Computed values

| Crystal | Case | Theory | Remark | E_TS − E_IS, with the adsorbed reactant as initial state [eV] |
|---|---|---|---|---|
| the reaction Ru(acac)2(CO)2* → Ru(CH3C(O)CHC(CH2)O)(acac)(CO)2* + H* on Ru(0001) precovered with 7.5 O per nm² | 1.59 nm² cell, acac: acetylacetonate | RPBE//rev-vdW-DF2 | the reactant is unbound in this method, so this means little | 0.21 |
| reaction Ir(MeCp)(chd)* → Ir(MeCp)* + chd* on Ir(211) precovered with 1.6 (MeCp) per nm² | 1.82 nm² cell, chd: 1,3-cyclohexadiene | RPBE//rev-vdW-DF2 | an adsorbate's ring lies on the surface, and has nearly left its metal; the reactant is unbound in this method, so this means little | 1.02 |
| N₂O* dissociating into NO* and N* on Mo (110) precovered with 1.1 methylbenzene per square nanometre | surface cell area 1.75 nm² | rev-vdW-DF2 | this method missed its lab check on clean surfaces' barriers; an adsorbed state may be short-lived; it may split as it lands; the top lies below the separated reactants or products | -0.06 |
| cyclo[CCHCH(O)CHCH]_ads → cyclo[CCCHCH(O)CH]_ads + H_ads at the rhodium (100) surface | - | rev-vdW-DF2 | this method missed its lab check | 0.59 |